{"compound": "Ba4Sr4Ca5", "space_group": "I4/m", "system": "(100) surface, 22.2 Å film", "method": "r2SCAN+D3(BJ)", "near-Fermi-level density of states (DOS, window half-width ≈ 0.2 eV) [states/eV per atom]": 1.337}
{"compound": "U2SbN2", "space_group": "I4/mmm", "system": "(101) surface, 10.9 Å film", "method": "DFT (LDA)", "near-Fermi-level density of states (DOS, window half-width ≈ 0.2 eV) [states/eV per atom]": 1.894, "spin polarization near the Fermi level [%]": 96.34, "highest spin magnetic moment among all atomic sites [Bohr magnetons]": 1.211}
{"compound": "RuH (ruthenium monohydride)", "space_group": "Fm3̄m", "system": "(110) slab, slab thickness = 8.4 Å", "method": "DFT-PBEsol", "near-Fermi-level density of states (DOS, window half-width ≈ 0.2 eV) [states/eV per atom]": 0.611}
{"compound": "YNiCuZn", "space_group": "R3m", "system": "(112̄0) slab, slab thickness = 6.2 Å", "method": "DFT (LDA)", "near-Fermi-level density of states (DOS, window half-width ≈ 0.2 eV) [states/eV per atom]": 0.508}
{"compound": "SrRuGe₃", "space_group": "I4mm", "system": "(100) slab, slab thickness = 13.3 Å", "method": "DFT-HSE06", "near-Fermi-level density of states (DOS, window half-width ≈ 0.2 eV) [states/eV per atom]": 0.423}
{"compound": "ScZrRuCo", "space_group": "F-43m", "system": "(110) surface, 11.2 Å film", "method": "DFT-PBEsol", "near-Fermi-level density of states (DOS, window half-width ≈ 0.2 eV) [states/eV per atom]": 0.760}
{"compound": "K2NaZnF6", "system": "(110) film, about 9 Å thick", "method": "HSE03", "near-Fermi-level density of states (DOS, window half-width ≈ 0.2 eV) [states/eV per atom]": 0.657}
{"compound": "Nb₅Ir₄Rh", "space_group": "P4/mmm", "method": "DFT-PBEsol", "near-Fermi-level density of states (DOS, window half-width ≈ 0.2 eV) [states/eV per atom]": 0.817, "shear modulus (VRH average) [GPa]": 108.6, "E_VRH [GPa]": 287.6, "elastic tensor component C11 [GPa]": 443.7, "elastic tensor component C12 [GPa]": 137.5, "elastic tensor component C13 [GPa]": 215.2}
{"compound": "Co₂Ni", "space_group": "I4/mmm", "system": "(100) slab, slab thickness = 3.7 Å", "method": "DFT (LDA)", "near-Fermi-level density of states (DOS, window half-width ≈ 0.2 eV) [states/eV per atom]": 1.455, "spin polarization near the Fermi level [%]": -79.05, "highest spin magnetic moment among all atomic sites [Bohr magnetons]": 1.854}
{"compound": "CaPtGe", "space_group": "P6̄2m", "system": "(101̄0) slab, slab thickness = 12.1 Å", "method": "DFT-PBEsol", "near-Fermi-level density of states (DOS, window half-width ≈ 0.2 eV) [states/eV per atom]": 0.456}
{"compound": "Sc₃Au₂Cu", "space_group": "P4/mmm", "system": "(110) slab, slab thickness = 11.7 Å", "method": "HSE12s", "near-Fermi-level density of states (DOS, window half-width ≈ 0.2 eV) [states/eV per atom]": 0.577}
{"compound": "Nb₇Mo", "space_group": "I4/mmm", "system": "(100) slab, slab thickness = 6.9 Å", "method": "DFT-HSE06", "remark": "doubtful", "near-Fermi-level density of states (DOS, window half-width ≈ 0.2 eV) [states/eV per atom]": 0.963}